First-principles data

- IrFe5B2(111) surface (space group Amm2, #38): r²SCAN surface formation energy 2.46 J m-2
- beta-Ge3N4(10-10) surface: r²SCAN (remark: may be polar) surface formation energy 1.77 J m-2
- MgSr2TeO6(001) surface (space group C2/m, #12): r²SCAN surface formation energy 1.41 J m-2
- Hf2N(10-14) surface (space group R-3m, #166): r2SCAN+rVV10 surface formation energy 1.95 J m-2
- BiKF4(210) surface (space group Pnma, #62): r²SCAN surface formation energy 0.39 J m-2
- Hg2As3P (space group P21), (102) surface: r²SCAN surface formation energy 0.23 J m-2
- V6IrSi (space group P-4m2), (201) surface: r²SCAN surface formation energy 3.00 J m-2
- MgTa3N4 (space group P-3m1), (01-14) surface: r²SCAN surface formation energy 1.98 J m-2
- Na2InAlGe4 (space group Cc), (10-1) surface: r2SCAN+rVV10 (remark: may be polar) surface formation energy 0.77 J m-2
- Li2TlAl (space group F-43m), (100) surface: r²SCAN surface formation energy 0.68 J m-2
- HgNbHf2B4(0001) surface (space group R-3m, #166): r²SCAN surface formation energy 1.68 J m-2
- ZnAg2GeS4(001) surface (space group P-42m, #111): r²SCAN surface formation energy 0.45 J m-2